DFT results

According to rVV10, NbReMo₂Se₈ (Pmm2) has a lowest optical phonon at the zone centre (negative if imaginary) of 24.56 cm⁻¹.

At the HISS level, Ti₂GeN (R3̄m) shows an elastic constant C13 of 113.2 GPa, an elastic constant C33 of 353.0 GPa, an elastic constant C44 of 22.51 GPa, a Poisson's ratio (Hill average) of 0.390, a longitudinal speed of sound in a polycrystal of 6.464 km/s and a transverse speed of sound in a polycrystal of 2.743 km/s.

At the hybrid DFT (HSE06) level, ZrAl₂ (P6/mmm) shows a lowest optical phonon at the zone centre (negative if imaginary) of 151.0 cm⁻¹.

According to DFT (PBEsol), Al₅N₂P₂As (R3m) (-2% strain applied along the [11̄00] axis) has a density of states within about 0.2 eV of the Fermi level of 0.084 states/eV per atom, an energy relative to the unstrained cell of 2.250 meV/atom and a uniaxial stress, positive in tension of -2.231 GPa.